First-principles data

Calculations on a B_Si-Li_i pair in alpha-quartz silica [P3221, #154] (charge 0, atom: Li with 4 O at 1.87 to 2.05 Å and 1 B at 2.42 Å, part of the defect) with r2SCAN ΔSCF (remark: such values missed their lab check, which had only other elements) yield a ΔEB(Li 1s) relative to Li_i (q = +1) of -1.52 eV, an initial-state term of ΔEB(Li 1s) (reference: interstitial Li, defect charge +1) of -1.49 eV and a core-hole screening contribution to the Li 1s binding-energy shift with respect to the lithium interstitial with charge +1 of -0.03 eV.

Calculations on the oxidative attack of peracetic acid on the Ge–Si bond of Ge(SiH3)2F–SiH3 (a cluster mimicking SiGe) in aqueous medium (3 further explicit waters, etchant at 1 mol/L, multistep oxidation) with LC-ωPBE-D3(BJ)/SMD//B3LYP-D4 (remark: this method missed its lab check; the change with temperature is unreliable; ωB97M-V's barriers for Ge and SiGe are far above those from measured etch rates) yield a common logarithm of the transition-state theory (TST) rate per bond per second in 1 molar etchant at 80 °C of -4.1.